Simulation summary

* Mo₁₂P₇ [P6̄, #174]: r2SCAN meta-GGA interband ε2 (3 eV) 19, interband ε2 (5 eV) 12
* HgVCl₂ [P3̄m1, #164]: r2SCAN+U+rVV10 nearest neighbours (V–Cl) 2.48 Å, nearest neighbours (Hg–Hg) 3.54 Å
* LaFeNi₂ [R3̄m, #166]: r2SCAN meta-GGA states at the Fermi level per eV per atom of its element (La 5d) 0.61, states at the Fermi level per eV per atom of its element (La 4f) 0.044, states at the Fermi level per eV per atom of its element (Fe 3d) 0.78, states at the Fermi level per eV per atom of its element (Ni 3d) 0.45
* MgCoF₅ [Immm, #71]: r2SCAN+U largest spin moment within a sphere 3.13 μB
* Rb2KZnCl5 [I4/mcm]: HSE06 hybrid DFT computed band gap 5.75 eV
* LaMg₂Co [Cmcm, #63]: r2SCAN meta-GGA volume 22.4 Å³/atom
* Pd₄Au₃Sb [I4/mmm, #139]: r2SCAN meta-GGA interband ε2 (0.5 eV) 45, interband ε2 (0.75 eV) 50, interband ε2 (1 eV) 31, interband ε2 (1.25 eV) 28, interband ε2 (1.5 eV) 22, interband ε2 (2 eV) 17
* ScTaIr₂ [P4/mmm, #123]: r2SCAN meta-GGA elastic constant (C11) 313 GPa, elastic constant (C12) 165 GPa, elastic constant (C13) 149 GPa, elastic constant (C33) 313 GPa, elastic constant (C44) 95.0 GPa, elastic constant (C66) 75.1 GPa
* C₁₈H₁₇ClFNOS [P2₁, #4]: r2SCAN+rVV10 distance to the next valence band 0.00 eV
* Ba2Pt6BP [R-3m]: r2SCAN meta-GGA quadrupole coupling size (B) 0.700 MHz, highest NQR line (B) 0.350 MHz, field gradient Vzz (P) -1.70 ×10²¹ V/m², field gradient's asymmetry (P) 0.00
* HfSe₃ [P2₁/m, #11]: r2SCAN+rVV10 shifted to the HSE06 gap computed onset above band gap 0.63 eV, onset of direct absorption at 10 per μm 2.21 eV, direct absorption at 589 nm 6.3 per μm, efficiency of an ideal solar cell 0.5 μm thick by direct absorption 15.8 %
* Sr₃Ta₂VO₉ [P3̄m1, #164]: r2SCAN+U hole mass (in the ab plane) 1.6 m_e, hole mass (along c) 30 m_e
* Ca₅Au₂Cd [I4/mcm, #140]: r2SCAN meta-GGA states at the Fermi level per eV per atom of its element (Ca 3d) 0.57, states at the Fermi level per eV per atom of its element (Au 5d) 0.034, states at the Fermi level per eV per atom of its element (Cd 4d) 0.006
* Ca2MgAu6 [P-3m1]: r2SCAN meta-GGA computed band gap with spin-orbit coupling 0.00 eV
* SrMnCr2O8 [P-3m1]: r2SCAN+U shifted to the HSE06 gap refractive index at long wavelengths 2.14, electronic permittivity 4.58, refractive index at 589 nm 2.31, birefringence at long wavelengths 0.060, birefringence at 589 nm 0.113, onset of direct absorption at 1 per μm 2.70 eV
* Li₄CeCu₃F₁₂ [Im3̄, #204]: r2SCAN+U electrons per atom (filled shells, F 2p) 5.7, band centre from the Fermi level (filled shells, F 2p) -5.76 eV
* Hf₃Cu₂In₃ [P6̄2m, #189]: r2SCAN meta-GGA permittivity at 633 nm (ε1) 0.30, permittivity at 633 nm (ε2) 23
* CaPt₂Au₃ [P6/mmm, #191]: r2SCAN meta-GGA reflectance (450 nm) 49 %, reflectance (550 nm) 54 %, reflectance (633 nm) 56 %, reflectance (650 nm) 57 %
* Hg₂In₂ThI₆ [C2/m, #12]: r2SCAN+rVV10 mean Bader charge (Hg) -0.03 e, mean Bader charge (In) 0.66 e, mean Bader charge (Th) 2.20 e, mean Bader charge (I) -0.58 e
* CsMnHP₃O₁₀ [C2, #5]: r2SCAN+U shifted to the HSE06 gap refractive index at long wavelengths 1.60, electronic permittivity 2.57, refractive index at 589 nm 1.63, birefringence at long wavelengths 0.097, birefringence at 589 nm 0.120, Abbe number 26
* CoPd2Pt [P4mm]: r2SCAN meta-GGA sizes of spin moments (with spin-orbit coupling, Co) 2.26 μB, sizes of spin moments (with spin-orbit coupling, Pt) 0.34 μB, net spin moment (with spin-orbit coupling) 2.99 μB per formula unit
* Sc4SnAsTe2 [P2/m]: r2SCAN meta-GGA elastic constant (C46) 15.7 GPa
* HfZr4C4 [I4/m]: r2SCAN meta-GGA plasma frequency 3.34 eV, rms Fermi velocity 5.13 ×10⁵ m/s, resistivity times mean free path 23.5 ×10⁻¹⁶ Ω m², lowest plasma frequency 3.33 eV, highest plasma frequency 3.35 eV, resistivity times mean free path along best axis 22.3 ×10⁻¹⁶ Ω m²
* C7H10N2O2 [P-1]: r2SCAN+rVV10 electron density of states mass 5.6 m_e, effective density of conduction states at 300 K 3.3e+20 per cm³, distance to the next conduction band 0.20 eV, hole mass 7.0 m_e, hole density of states mass 8.7 m_e, effective density of valence states at 300 K 6.4e+20 per cm³